Simulation summary

When gaseous HfF2(NMe2)2 (name: bis(dimethylamido)difluorohafnium) is calculated with ωB97M-V//ωB97X-D3(BJ) (remark: not checked against measurements), the vertical ionisation energy (VIE) is 8.40 eV and the adiabatic ionisation energy is 7.76 eV.
We ran HSE06 hybrid DFT on Rh on Sn's site in rutile SnO2 in P42/mnm (with the pure elements as reservoirs) (remark: a hybrid suits this metal reservoir poorly; not checked against measurements) and found that its formation energy ΔE_f with the Fermi level at the center of the bandgap is 3.16 eV, its equilibrium charge state for a mid-gap Fermi level is 0.00 e, its defect formation energy at the valence band maximum (q = +1) is 2.19 eV, its defect formation energy at the valence band maximum (q = 0) is 3.16 eV and its defect formation energy at the valence band maximum (q = -1) is 5.34 eV.
When an O atom (in C6H17HfN2O2; bonded to O and Hf) of the adsorbed product of the step O-Hf(NEtMe)3* + H2O2 → O-Hf(NEtMe)2(OOH)* + HNEtMe (earlier: Hf(NEtMe)4 binds at O-H and loses NEtMe as HNEtMe) on α-cristobalite SiO2(101) with 4.9 single silanols per nm² (coverage 0.61 per nm²) is calculated with HSE06 ΔSCF on r2SCAN+rVV10 geometries (remark: its lab check passed, but had no case like this; the product may have lower forms; less sure, as electrons probably drifted into a level that the hole pulls down), the O 1s XPS binding energy referred to the vacuum level of the surface before adsorption and calibrated to a single measured peak is 537.83 eV and the O 1s chemical shift referenced to the substrate's own O 1s line is -0.12 eV.
When a Zn atom (bonded to 4 O; 3.55 Å from the defect) at an O vacancy holding one H (charge +1; as H on metal; the missing O was bonded to 2 In, 1 Ga and 1 Zn; nearest metals In at 2.1 Å, In at 2.2 Å, Ga at 2.2 Å, Zn at 2.6 Å and Zn at 3.6 Å) in amorphous 1:3:2 indium-gallium-zinc oxide is calculated with LAK on r2SCAN geometries (remark: such values missed their lab check; a learned potential made the glass), the C_Q (e²qQ/h) of ⁶⁷Zn is 21.2 MHz.
We ran rev-vdW-DF2 on the reaction cyclo[C(CHC)CCHCHCH]* + O* → cyclo[C(CHC)CCCHCH]* + OH* on Rh(211) and found that its carbon-hydrogen distance in the activated complex (bond being broken) is 1.40 Å, its forming H-O bond distance at the TS is 1.21 Å, its absolute value of the transition-state imaginary frequency, frozen slab is 1363 cm⁻¹, its net Bader charge of the adsorbate at the transition state is -1.37 e and its ΔE_ZPE‡ for the forward reaction is -0.14 eV.
We ran PBEsol ΔSCF on r2SCAN+rVV10 geometries on a surface Si atom (bonded to H, 3 Co and 3 Si, and to Si of the adsorbate; 0.1 Å below the adsorbate-free surface's top heavy atom) beside reacted Si2H6 (split into SiH3 (on Co) and SiH3 (on Co and Si)) on bare CoSi2(111), ending in a Si-Co-Si trilayer (coverage 0.91 per nm²) (remark: its lab check passed, but had no case like this; other products may be lower) and found that its Si 2p3/2 XPS peak position on a Fermi-referenced binding-energy scale calibrated with one measured line is 99.59 eV and its Si 2p3/2 chemical shift referenced to the substrate's own Si 2p3/2 line is 0.01 eV.
We ran HSE06 hybrid DFT on a defect pair of substitutional N on the O site and substitutional Li on the Zn site (NO–LiZn) in InGaZnO4 in P2/m (Ga and Zn ordered in rows, charge +3, spin 1/2, on the O site with 2 Ga and 2 Zn at a mean 1.99 Å, about C1 symmetry, nucleus: Li with 2 O at 1.74 to 1.80 Å, 1 N at 1.86 Å and 1 Ga at 2.59 Å, part of the defect, 1.86 Å from the atom with the most spin) and found that its ⁷Li isotropic hyperfine coupling constant is 23.2 MHz, its ⁷Li dipolar hyperfine coupling T (A∥ = a_iso + 2T) is 4.66 MHz, its ⁷Li quadrupolar coupling constant C_Q is -0.35 MHz, its electric field gradient asymmetry parameter is 0.57, its site spin magnetisation (Voronoi-cell integration) is 0.026 electrons and its s-orbital spin population in the atom's PAW sphere is 0.003 electrons.
When the etch step *HfCl2 + HCl(g) → *HfCl2-Cl + H (on 1 O) (HCl splitting its H-Cl bond) on chlorinated m-HfO2(-111), terminal Cl 2.3 nm⁻², bridging Cl 6.9 nm⁻² (at a site where one Hf atom starts bonded to O at 1.98, O at 2.03, O at 2.06, O at 2.17, O at 2.31, Cl at 2.42, Cl at 2.73 Å, 1.31 nm² cell) is calculated with HSE06-D3(BJ)//r2SCAN+rVV10 (remark: not checked against measurements; an adsorbed atom ends beneath the surface; includes the strain of a crowded layer; other bonds change too), the ΔE_rxn for the same dissociation from isolated reactants to the lowest-energy product located (not necessarily the bonding shown in the equation) is 0.77 eV.
When gaseous BMeF2 (name: difluoro(methyl)borane) is calculated with ωB97M-V//ωB97X-D3(BJ), the vertical ionisation energy (VIE) is 13.08 eV.
We ran DFT (PBEsol) on w-AlN:Sc with Sc at 27.1% of cation sites (fully relaxed, single Al35Sc13N48 SQS) and found that its κ_⊥ (static, perpendicular to c, fixed strain) is 9.68 and its static dielectric constant along c at fixed strain is 12.91.
We ran RPBE//r2SCAN+rVV10 on the reaction Cl* + SiH3* → SiH3Cl (ligand's removal by a reducing agent's fragment; following SiH3Cl → SiH3* + Cl*; the grafted Si is bonded to three Ru of the surface) on clean Ru(0001) (1.01 nm² simulation cell) (remark: not checked against measurements; other bonds change too) and found that its reaction energy ΔE_r to the isolated products is 2.35 eV, its reaction energy ΔE before by-product desorption, products adsorbed is 0.39 eV and its desorption energy of the volatile product is 1.95 eV.
When gaseous GeS2 (name: germanium disulfide) is calculated with ωB97X-D3(BJ), the harm. freq. (mode 1/4, ascending) is 140 cm⁻¹, the harm. freq. (mode 2/4, ascending) is 140 cm⁻¹, the harm. freq. (mode 3/4, ascending) is 515 cm⁻¹ and the harm. freq. (mode 4/4, ascending) is 693 cm⁻¹.
When the process TaClBr3(g) + e⁻ → TaClBr2(g) + Br⁺(g) + 2e⁻ is calculated with CCSD(T)//ωB97X-D3(BJ) (remark: not checked against measurements; a ground state's spin is unsure), the thermochemical reaction threshold ΔE(0 K) is 15.43 eV.
We ran optB88-vdW//rev-vdW-DF2 on the elementary step CN* → C* + N* on Al3Sc(111) (Al/Sc-terminated) (remark: the same calculation in rev-vdW-DF2 missed its lab check; the surface itself rearranges) and found that its E_TS − E_IS, with the adsorbed reactant as initial state is 0.71 eV.
We ran ωB97M-V//ωB97X-D3(BJ) on the gas-phase dissociative ionization e⁻ + GaCpMe2 → GaMe2 + Cp⁺ + 2 e⁻ (remark: not checked against measurements) and found that its thermochemical reaction threshold ΔE(0 K) is 11.23 eV.
When the elementary step MoCl5* + B* ⟶ MoCl4* + BCl* on B-precovered Mo(110) at 23.2 B per nm² (periodic surface cell of 1.12 square nanometres) is calculated with harmonic transition-state theory on RPBE//rev-vdW-DF2 (remark: the barrier may be too low, as DFT didn't follow the whole path; DFT didn't follow the whole path), the common logarithm of the rate constant of the forward reaction in s⁻¹ per site, at 200 °C and unit coverages is 6.4, the common logarithm of the rate constant of the forward reaction in s⁻¹ per site, at 300 °C and unit coverages is 7.5 and the common logarithm of the rate constant of the forward reaction in s⁻¹ per site, at 400 °C and unit coverages is 8.2.
When a Hf atom (bonded to 5 O at 1.99 to 2.25 Å; 2.0 Å from the defect's centre; 2.7 Å into the amorphous HfO2 from the interface) at an O vacancy (charge 0; 4.2 Å into the amorphous HfO2 from the interface) in a stack of HfO2 on (001) silicon is calculated with HSE06 hybrid DFT (remark: one small model of the interface), the net charge on Hf from ground-state IAO population analysis is 1.32 e.
When an In atom (bonded to 5 O; 3.86 Å from the defect) at interstitial H (charge +1; as a hydroxyl; nearest metals In at 2.6 Å, In at 2.7 Å, Ga at 2.9 Å, In at 3.0 Å and Ga at 3.1 Å) in amorphous 3:1:2 indium-gallium-zinc oxide is calculated with HSE06 on r2SCAN geometries (remark: such values missed their lab check, which had only other elements; a learned potential made the glass), the ¹¹⁵In quadrupole coupling C_Q (eQV_zz/h) is -146 MHz.
We ran transition-state theory on r2SCAN+rVV10 on the reaction O-H* + HfI4 → O-HfI3* + HI on amorphous WO3 with 4.1 OH/nm² (model of the native oxide on W) (1.46 nm² supercell, gas pressure 10 Pa) (remark: not checked against measurements; one patch of a glass that a learned potential made) and found that its −k_B d ln k_des/d(1/T) of the gaseous product at 250 °C is 0.30 eV, its log10(ν_des / s⁻¹) of the gaseous product at 250 °C is 14.5 and its log10 of the rate coefficient for desorption of the gaseous product in s⁻¹ at 250 °C is 11.7.
We ran transition-state theory on r2SCAN+rVV10 on the reaction O-H* + Ru(EtCp)2 → O-Ru(EtCp)* + EtCpH (Ru(EtCp)2 = bis(ethylcyclopentadienyl)ruthenium) at a full inhibitor layer of trimethoxy(propyl)silane (bound by Si(nPr)(OMe)3 + H* → SiC5H13O2* + CH4O; 2.0 per nm²), less one molecule per cell, on a-TiO2 with an OH site density of 4.1 sites/nm² (1.46 nm² supercell, gas pressure 10 Pa) (remark: not checked against measurements; one patch of a glass that a learned potential made; the product can fall back, so it assumes a further step that takes 1 s; with estimated vibrations) and found that its log10 of the net turnover frequency in s⁻¹ at 150 °C, neglecting competing reactions is -15.0, its log10 of the net turnover frequency in s⁻¹ at 250 °C, neglecting competing reactions is -12.6 and its log10 of the net turnover frequency in s⁻¹ at 350 °C, neglecting competing reactions is -10.0.
We ran HSE06 ΔSCF on r2SCAN+rVV10 geometries on a surface Al atom (bonded to 3 O and F, and to F of the adsorbate; 3.2 Å below the adsorbate-free surface's top heavy atom) beside reacted XeF2 (split into Xe (with no bond to the surface) and 2 × F (on Al)) on amorphous Al2O3 surface at a coverage of 7.2 F atoms per nm² (coverage 0.90 × 10¹⁴ cm⁻²) (remark: its lab check passed, but had no case like this; one small patch, and a learned potential made the glass; the surface is metastable, as it has a lower form; other products may be lower) and found that its Al 2p3/2 chemical shift referenced to the substrate's own Al 2p3/2 line is 1.07 eV.
We ran PBE0-D3(BJ)//ωB97X-D3(BJ) on the gas-phase ion-pair formation e⁻ + tBuF → CH3CFCH3⁺ + CH3⁻ + e⁻ (parent molecule: tert-butyl fluoride) (remark: not checked against measurements) and found that its thermochemical reaction threshold ΔE(0 K) is 10.81 eV.
We ran ωB97M-V without VV10//ωB97X-D3(BJ) on gaseous WO2Cl2 (name: dichlorodioxotungsten) and found that its electric dipole moment is 1.94 D.
When wurtzite Al0.67Sc0.33N with B on 16.7% of the cation sites (stress-free, one quasi-random Al24Sc16B8N48 cell) is calculated with r2SCAN+rVV10, the mean Bader charge on Al atoms is 2.49 e, the mean Bader charge on Sc atoms is 1.89 e, the mean Bader charge on B atoms is 2.23 e and the mean Bader charge on N atoms is -2.25 e.
When Lu3Ru2Ge3 in Cmcm (r2SCAN structure, axes a < b < c) is calculated with HSE06 + Boltzmann transport with a constant mean free path (remark: the same calculation in r2SCAN missed its lab check; so anisotropic that a polycrystal's value can lie far from the mean), the ordinary R_H at 295 K (H ∥ a, low-field limit, negative if electron-like) is 0.466 ×10⁻¹⁰ m³/C, the 295 K ordinary Hall coeff. (low field, B along b, − for electrons, + for holes) is 6.78 ×10⁻¹⁰ m³/C, the low-field ordinary Hall coefficient R_H at 295 K for B ∥ c is 8.56 ×10⁻¹⁰ m³/C and the orientationally averaged weak-field ordinary Hall coefficient at 295 K is 5.27 ×10⁻¹⁰ m³/C.
We ran r2SCAN with semicore states on an O atom (bonded to 2 In and 1 Ga at 1.84 to 2.22 Å) in amorphous 1:1:2 indium-gallium-zinc oxide (quenched, defect-free, sample ID 4) (remark: such values missed their lab check; a learned potential made the glass) and found that its ¹⁷O quadrupole coupling constant (C_Q) is 4.13 MHz.
We ran r2SCAN+rVV10 on an unsupported w-ZnO(11-20) film (P6_3mc, 10 cation layers) (HF coverage of 3 per 29 Å² on each side) (remark: the same calculation in HSE06 missed its lab check; sensitive to the arrangement of H; the k-mesh can miss a band edge) and found that its E_vac − E_VBM(bulk) averaged over both surfaces is 6.81 eV.
We ran r2SCAN+rVV10 on a free-standing (110) film of 6 cation layers cut from polar orthorhombic (Pca21) ZrO2 (polar axis c, bare) (remark: this method missed its lab check) and found that its cation layer 1–2 spacing change vs. bulk (layer 1 at surface, avg. of both sides) is -18.4 %, its cation layer 2–3 spacing change vs. bulk (layer 1 at surface, avg. of both sides) is 9.5 % and its cation layer 3–4 spacing change vs. bulk (layer 1 at surface, avg. of both sides) is -9.7 %.
We ran transition-state theory on HSE06-D3(BJ)//r2SCAN+rVV10 on the reaction N-H* + Ru(EtCp)(NC4H4) → N-Ru(NC4H4)* + EtCpH (Ru(EtCp)(NC4H4) = (ethylcyclopentadienyl)(pyrrolyl)ruthenium) on AlN(0001) with a mixed 3:1 NH2:NH3 termination, one group on every top Al atom (1.00 nm² supercell, gas pressure 10 Pa) (remark: r2SCAN+rVV10 missed its lab check on sticking probabilities; a higher saddle may lie on the way; a lower path may exist; crowded by its periodic images; the polar slab has an unscreened field; with estimated vibrations) and found that its log10 of the rate constant from the adsorbed state in s⁻¹ at 250 °C is -12.4.
We ran PBEsol on HSE06 geometries on substitutional Sb on the Si site (SbSi) in β-Si3N4 (charge 0, spin 1/2, about Cs symmetry, nucleus: Si with 4 N at 1.70 to 1.73 Å, 3.23 Å from the atom with the most spin) (remark: this charge is never the stable one; the isotropic part lacks core polarization) and found that its ²⁹Si Fermi contact term is -10.5 MHz and its anisotropic ²⁹Si hyperfine constant b (A∥ = a + 2b) is -1.01 MHz.
We ran rev-vdW-DF2//r2SCAN+rVV10 on the reaction Al* + 3 F* + 3 HCl(g) → Al vacancy + AlCl3(g) + 3 HF(g) at a top Al atom (originally bonded to 5 F) on amorphous AlF3 (1.39 nm² cell) (remark: r2SCAN+rVV10 missed its lab check on which materials etch; one site of one small amorphous model) and found that its ΔE_overall per atom removed is 4.41 eV.
We ran r2SCAN-D4//ωB97X-D3(BJ) on gaseous Zr(NHMe)(OMe)3 (name: trimethoxo(methylamido)zirconium) (remark: not checked against measurements; the ion is at best metastable) and found that its adiabatic electron affinity (AEA) is -0.29 eV and its negative-ion vertical detachment energy is 0.63 eV.